When Ga on Si's site next to interstitial Na in alpha-quartz SiO2 (P3221) (charge 0, atom: Na with 6 O at 2.16 to 2.69 Å, part of the defect) is calculated with PBEsol ΔSCF on r2SCAN geometries (remark: such values missed their lab check, which had only other elements), the core-level Na 1s binding-energy shift (relative to interstitial Na at charge +1) is -1.24 eV.

We ran PBEsol ΔSCF on r2SCAN geometries on the Na–vacancy complex (Na(Cd)–Vac(Cd)) in sphalerite-type CdTe (charge -1, atom: Na with 6 Te at 3.08 to 3.84 Å and 2 Cd at 3.42 Å, part of the defect) (remark: such values missed their lab check, which had only other elements) and found that its core-level Na 1s binding-energy shift (relative to Na on Cd's site at charge -1) is 0.84 eV.